Computed values

Formula & Case & Functional & Remark & Result \\
\hline
bare TiN(100) surface & reaction C3H7Cl2Si* + H2 → C3H8Cl2Si + H* at a full inhibitor layer of trichloro(propyl)silane (bound by Si(nPr)Cl3 → SiC3H7Cl2* + Cl*; 1.7 per nm²), 1.78 nm² surface unit cell & RPBE//r²SCAN+rVV10 & r2SCAN+rVV10 missed its lab check on layers' densities and losses & ΔE‡ (from the adsorbed state) 1.29 eV; transition-state energy referenced to the reactants at infinite separation 1.31 eV; ΔE_rxn (separated reactants → adsorbed products) 0.78 eV; E(separated products) − E(separated reactants) 0.57 eV; by-product desorption energy -0.21 eV \\
a-HfO₂ with an OH site density of 6.7 sites/nm² & reaction CoCp(CO)2 → Co(C5H5)(CO)* + CO (CoCp(CO)2 = dicarbonyl(cyclopentadienyl)cobalt), 1.19 nm² surface unit cell & ωB97M-V//r²SCAN+rVV10 & r2SCAN+rVV10 missed its lab check on barriers; a higher saddle may lie on the way; one patch of a glass that a learned potential made; other bonds change too; the saddle may be that of another motion & ΔE‡ (from the adsorbed state) 1.19 eV; transition-state energy referenced to the reactants at infinite separation 0.19 eV \\